DFT results

[the study of a defect (r2SCAN, against HSE06's band edges, with one trapped carrier's self-interaction removed)] Cu5AuGa2Al4O12 (P2/m), nitrogen substituting for oxygen: defect formation energy for a midgap Fermi level, minimized over the allowed atomic chemical potentials = 3.12 eV
[r2SCAN] CaThPd6B (R3m): ΔHf = -0.75 eV/atom
[r2SCAN] MnAl2O5 (Cc), (001) surface (remark: may be polar): surface energy γ = 1.80 J/m^2
[the study of adsorption in HSE06+D4 (starting from r2SCAN's structures)] BeAl2SiAs4 (I-4), (100) surface, slab: large: HSE06-D4 adsorption energy of CO = -1.15 eV